{"formula": "S substituting for Sc at the Σ5 (210)[001] symmetric tilt grain boundary in L12 Al3Sc", "case": "2.68 solute atoms per nm²", "xc": "r2SCAN meta-GGA", "shortest S-Al distance [Å]": 2.54, "shortest S-Sc distance [Å]": 2.76, "Bader charge of the S solute [e]": -1.85, "expansion normal to the boundary, relative to the clean one [Å]": 0.07}